Q: What does v2-sregTM give for NbSe2 (P6_3/mmc) (under biaxial strain of -2% in the (0001) plane)?
A: The mean density of states in a window of roughly ±0.4 eV centred on EF is 0.592 states/eV per atom.

Q: What does GLLB-SC give for Al2SSe2 (I4_1md) (at p = 1 GPa)?
A: The theoretical lowest direct bandgap is 4.397 eV.